Calculated properties

formula & space group & theory & result \\
\hline
K3MnH5 & I4/mcm & r2SCAN & mean phonon frequency (K) 101 cm-1; mean phonon frequency (Mn) 133 cm-1; mean phonon frequency (H) 724 cm-1 \\
TaNSe & R-3m & r2SCAN+rVV10 & mean phonon frequency 296 cm-1; Debye temperature of the mean phonon frequency 568 K; widest phonon gap 169 cm-1; zero point energy 55.0 meV/atom; isochoric specific heat at 298 K 0.223 J/(g K) \\
Ag₂Y & No. 139 & r2SCAN & mean phonon frequency (Y) 140 cm-1; mean phonon frequency (Ag) 91 cm-1 \\
ZnMg₃O₄ & No. 215 & r2SCAN & mean phonon frequency (Mg) 363 cm-1; mean phonon frequency (Zn) 185 cm-1; mean phonon frequency (O) 452 cm-1 \\
half-Heusler SnPdZr & - & r2SCAN & mean phonon frequency (Zr) 169 cm-1; mean phonon frequency (Pd) 150 cm-1; mean phonon frequency (Sn) 140 cm-1 \\
HgCdS2 & P-4m2 & r2SCAN+rVV10 & mean phonon frequency (Hg) 56 cm-1; mean phonon frequency (Cd) 98 cm-1; mean phonon frequency (S) 246 cm-1 \\
SmOF & No. 62 & r2SCAN & mean phonon frequency (Sm) 148 cm-1; mean phonon frequency (O) 439 cm-1; mean phonon frequency (F) 233 cm-1 \\
Ca2BiMnO6 & Cmc21 & r2SCAN+U & mean phonon frequency (Ca) 209 cm-1; mean phonon frequency (Bi) 115 cm-1; mean phonon frequency (Mn) 362 cm-1; mean phonon frequency (O) 400 cm-1 \\
beta-InSe & - & r2SCAN+rVV10 & mean phonon frequency (In) 119 cm-1; mean phonon frequency (Se) 144 cm-1 \\
V₈MgO₂₀ & No. 6 & r2SCAN+U+rVV10 & mean phonon frequency (Mg) 265 cm-1; mean phonon frequency (V) 363 cm-1; mean phonon frequency (O) 444 cm-1 \\
Be₂Zn₂K₂Si₃O₁₁ & No. 74 & r2SCAN & mean phonon frequency (K) 128 cm-1; mean phonon frequency (Zn) 186 cm-1; mean phonon frequency (Be) 657 cm-1; mean phonon frequency (Si) 601 cm-1; mean phonon frequency (O) 502 cm-1 \\
Pr₂SiO₄CN₂ & No. 2 & r2SCAN & mean phonon frequency (Pr) 138 cm-1; mean phonon frequency (Si) 594 cm-1; mean phonon frequency (C) 862 cm-1; mean phonon frequency (O) 468 cm-1; mean phonon frequency (N) 563 cm-1 \\